Calculated properties

HSE predicts that an Al atom occupying a Ti lattice site in tetragonal strontium titanium oxide (charge 0, spin 1/2, about C1 symmetry, nucleus: O with 1 Al at 1.91 Å, 1 Ti at 1.91 Å and 3 Sr at 2.74 to 2.78 Å, 2.62 Å from the atom with the most spin) (remark: this charge is never the stable one; some of the distortion may be the host's own) has a principal ¹⁷O hyperfine value (smallest in size) of 0.00 MHz, a principal ¹⁷O hyperfine value (middle in size) of 0.21 MHz, a principal ¹⁷O hyperfine value (largest in size) of -34.9 MHz and a core-polarization part of the isotropic ¹⁷O hyperfine coupling of 9.94 MHz.
HSE predicts that a Co atom occupying a Zn lattice site in zinc(II) oxide (charge 0, spin 3/2, about C3v symmetry, nucleus: O with 4 Zn at 1.97 to 1.98 Å, 3.22 Å from the atom with the most spin) has a principal ¹⁷O hyperfine value (smallest in size) of 0.28 MHz, a principal ¹⁷O hyperfine value (middle in size) of 0.28 MHz, a principal ¹⁷O hyperfine value (largest in size) of -0.80 MHz and a core-polarization part of the isotropic ¹⁷O hyperfine coupling of 0.04 MHz.
HSE predicts that Tc on Ga's site in InGaZnO4 in P2/m (Ga and Zn ordered in rows, charge +2, spin 1, about Cs symmetry, nucleus: O with 1 Tc at 1.78 Å and 2 Zn at 2.09 Å, 1.78 Å from the atom with the most spin) has a principal ¹⁷O hyperfine value (smallest in size) of 6.92 MHz, a principal ¹⁷O hyperfine value (middle in size) of 8.36 MHz, a principal ¹⁷O hyperfine value (largest in size) of -27.8 MHz and a core-polarization part of the isotropic ¹⁷O hyperfine coupling of 6.56 MHz.
HSE gives an As atom occupying an O lattice site in monoclinic zirconium oxide (charge 0, spin 1/2, on the O site with 3 Zr at a mean 2.09 Å, about C1 symmetry, nucleus: O with 3 Zr at 2.03 to 2.29 Å, 2.62 Å from the atom with the most spin) (remark: this charge is never the stable one) a principal ¹⁷O hyperfine value (smallest in size) of -9.73 MHz, a principal ¹⁷O hyperfine value (middle in size) of -9.91 MHz, a principal ¹⁷O hyperfine value (largest in size) of -45.0 MHz and a core-polarization part of the isotropic ¹⁷O hyperfine coupling of 9.80 MHz.
HSE predicts that a P atom occupying a Si lattice site paired with a C atom occupying a Si lattice site in α-quartz silicon dioxide (charge 0, spin 1/2, about C1 symmetry, nucleus: O with 1 C at 1.37 Å and 1 Si at 1.63 Å, 1.37 Å from the atom with the most spin) (remark: this charge is never the stable one) has a principal ¹⁷O hyperfine value (smallest in size) of 1.36 MHz, a principal ¹⁷O hyperfine value (middle in size) of 2.42 MHz, a principal ¹⁷O hyperfine value (largest in size) of -52.4 MHz and a core-polarization part of the isotropic ¹⁷O hyperfine coupling of 13.2 MHz.
HSE gives a H interstitial in α-aluminium oxide in R-3c (charge 0, spin 1/2, about S6 symmetry, nucleus: O with 4 Al at 1.86 to 1.97 Å, 4.64 Å from the atom with the most spin, mean of 6 alike) (remark: this charge is never the stable one) a principal ¹⁷O hyperfine value (smallest in size) of -1.19 MHz, a principal ¹⁷O hyperfine value (middle in size) of -1.19 MHz, a principal ¹⁷O hyperfine value (largest in size) of -2.09 MHz and a core-polarization part of the isotropic ¹⁷O hyperfine coupling of 0.14 MHz.
HSE gives Ni on Ga's site in beta-Ga2O3 in C2/m (charge -1, spin 1, on the Ga site with 6 O at a mean 2.00 Å, about Cs symmetry, nucleus: O with 3 Ga at 1.84 to 2.03 Å and 1 Ni at 2.13 Å, 2.13 Å from the atom with the most spin, mean of 2 alike) a principal ¹⁷O hyperfine value (smallest in size) of -15.1 MHz, a principal ¹⁷O hyperfine value (middle in size) of -15.1 MHz, a principal ¹⁷O hyperfine value (largest in size) of -26.9 MHz and a core-polarization part of the isotropic ¹⁷O hyperfine coupling of 2.39 MHz.
HSE gives interstitial O next to interstitial O in bixbyite In2O3 in Ia-3 (charge +1, spin 1/2, about C1 symmetry, nucleus: O with 1 O at 1.33 Å and 2 In at 2.23 to 2.28 Å, 1.33 Å from the atom with the most spin) a principal ¹⁷O hyperfine value (smallest in size) of 30.5 MHz, a principal ¹⁷O hyperfine value (middle in size) of 34.8 MHz, a principal ¹⁷O hyperfine value (largest in size) of -160 MHz and a core-polarization part of the isotropic ¹⁷O hyperfine coupling of 51.5 MHz.
HSE predicts that a N atom occupying an O lattice site paired with a C atom occupying an O lattice site in monoclinic hafnium dioxide in P21/c (charge 0, spin 1/2, on the O site with 4 Hf at a mean 2.20 Å and the O site with 3 Hf at a mean 2.08 Å, about C1 symmetry, nucleus: O with 3 Hf at 2.02 to 2.14 Å, 3.1 Å from the atom with the most spin) (remark: this charge is never the stable one) has a principal ¹⁷O hyperfine value (smallest in size) of -2.21 MHz, a principal ¹⁷O hyperfine value (middle in size) of -2.43 MHz, a principal ¹⁷O hyperfine value (largest in size) of -7.64 MHz and a core-polarization part of the isotropic ¹⁷O hyperfine coupling of 1.30 MHz.
HSE gives a Cu atom occupying a Hf lattice site in ordered Hf0.5Zr0.5O2 in Pc (polar orthorhombic phase, Hf and Zr in alternate (001) planes, charge +1, spin 2, about C1 symmetry, nucleus: O with 1 Cu at 1.95 Å, 1 Hf at 2.13 Å and 2 Zr at 2.15 to 2.28 Å, 1.95 Å from the atom with the most spin) (remark: this charge is never the stable one; a lower, rearranged state exists) a principal ¹⁷O hyperfine value (smallest in size) of -4.79 MHz, a principal ¹⁷O hyperfine value (middle in size) of -5.72 MHz, a principal ¹⁷O hyperfine value (largest in size) of -32.5 MHz and a core-polarization part of the isotropic ¹⁷O hyperfine coupling of 7.71 MHz.
HSE gives antisite Si on the Hf sublattice in zircon-type hafnium orthosilicate (charge +2, spin 1, about C1 symmetry, nucleus: O with 1 Si at 1.72 Å and 1 Hf at 2.38 Å, with the most spin) (remark: a lower, rearranged state exists) a principal ¹⁷O hyperfine value (smallest in size) of 40.8 MHz, a principal ¹⁷O hyperfine value (middle in size) of 42.4 MHz, a principal ¹⁷O hyperfine value (largest in size) of -152 MHz and a core-polarization part of the isotropic ¹⁷O hyperfine coupling of 54.8 MHz.
HSE predicts that an O-vacancy complex in carbon in Fd-3m (charge -1, spin 3/2, about Cs symmetry, nucleus: O with 2 C at 1.42 Å, part of the defect, 2.05 Å from the atom with the most spin) (remark: the ground state is unsure) has a principal ¹⁷O hyperfine value (smallest in size) of -46.1 MHz, a principal ¹⁷O hyperfine value (middle in size) of -47.0 MHz, a principal ¹⁷O hyperfine value (largest in size) of -66.4 MHz and a core-polarization part of the isotropic ¹⁷O hyperfine coupling of 4.99 MHz.
HSE gives an Al atom occupying a Sn lattice site in tetragonal rutile stannic oxide (charge +1, spin 1, about C1 symmetry, nucleus: O with 1 Al at 2.09 Å and 2 Sn at 2.21 to 2.23 Å, with the most spin, mean of 2 alike) a principal ¹⁷O hyperfine value (smallest in size) of 37.1 MHz, a principal ¹⁷O hyperfine value (middle in size) of 39.3 MHz, a principal ¹⁷O hyperfine value (largest in size) of -157 MHz and a core-polarization part of the isotropic ¹⁷O hyperfine coupling of 57.2 MHz.
HSE predicts that O on As's site next to a vacancy of Ga in zinc-blende GaAs in F-43m (charge -1, spin 1/2, about Cs symmetry, nucleus: O with 3 Ga at 2.00 Å, part of the defect, 4.35 Å from the atom with the most spin) has a principal ¹⁷O hyperfine value (smallest in size) of 0.20 MHz, a principal ¹⁷O hyperfine value (middle in size) of 0.35 MHz, a principal ¹⁷O hyperfine value (largest in size) of -0.47 MHz and a core-polarization part of the isotropic ¹⁷O hyperfine coupling of 0.22 MHz.
HSE gives an O interstitial in 4H-silicon carbide in P63mc (4H polytype, charge -1, spin 1/2, about Cs symmetry, nucleus: O with 1 C at 1.41 Å and 2 Si at 1.63 to 2.01 Å, part of the defect, 1.63 Å from the atom with the most spin) (remark: this charge is never the stable one; probably depends on the cell's size) a principal ¹⁷O hyperfine value (smallest in size) of -41.1 MHz, a principal ¹⁷O hyperfine value (middle in size) of -41.2 MHz, a principal ¹⁷O hyperfine value (largest in size) of -42.2 MHz and a core-polarization part of the isotropic ¹⁷O hyperfine coupling of -0.94 MHz.
HSE predicts that P on O's site in MgO in Fm-3m (charge +2, spin 1/2, about C2 symmetry, nucleus: O with 6 Mg at 2.09 to 2.20 Å, 2.81 Å from the atom with the most spin, mean of 2 alike) (remark: this charge is never the stable one) has a principal ¹⁷O hyperfine value (smallest in size) of -7.21 MHz, a principal ¹⁷O hyperfine value (middle in size) of -7.28 MHz, a principal ¹⁷O hyperfine value (largest in size) of -32.9 MHz and a core-polarization part of the isotropic ¹⁷O hyperfine coupling of 6.93 MHz.
HSE gives a H interstitial paired with antisite O on the N sublattice in disilicon dinitride oxide in Cmc21 (charge +1, spin 1/2, about C1 symmetry, nucleus: O with 2 Si at 1.62 to 1.63 Å, 2.81 Å from the atom with the most spin) (remark: this charge is never the stable one) a principal ¹⁷O hyperfine value (smallest in size) of 0.67 MHz, a principal ¹⁷O hyperfine value (middle in size) of 0.84 MHz, a principal ¹⁷O hyperfine value (largest in size) of -2.43 MHz and a core-polarization part of the isotropic ¹⁷O hyperfine coupling of 0.61 MHz.